Calculated properties

With r2SCAN, we obtain for magnesium incorporated on the indium sublattice adjacent to the phosphorus vacancy in ZB indium phosphide (in the q = +2 charge state) (remark: such values missed their lab check, which had only other elements; one k-point can split like atoms by about 0.3 eV) a P 2p core-electron binding energy shift ΔCEBE referenced to defect-free bulk (initial-state model, mean of 3 atoms at a distance of 3.0 Å from the defect centre) of 0.01 eV, an In 3d core-electron binding energy shift ΔCEBE referenced to defect-free bulk (initial-state model, mean of 3 atoms at a distance of 3.9 Å from the defect centre) of 1.12 eV, an In 3d core-electron binding energy shift ΔCEBE referenced to defect-free bulk (initial-state model, mean of 3 atoms at a distance of 4.3 Å from the defect centre) of 0.34 eV, a P 2p core-electron binding energy shift ΔCEBE referenced to defect-free bulk (initial-state model, mean of 2 atoms at a distance of 4.5 Å from the defect centre) of 0.63 eV, an In 3d core-electron binding energy shift ΔCEBE referenced to defect-free bulk (initial-state model, mean of 3 atoms at a distance of 5.0 Å from the defect centre) of 0.26 eV and a P 2p core-electron binding energy shift ΔCEBE referenced to defect-free bulk (initial-state model, mean of 3 atoms at a distance of 5.5 Å from the defect centre) of 0.67 eV.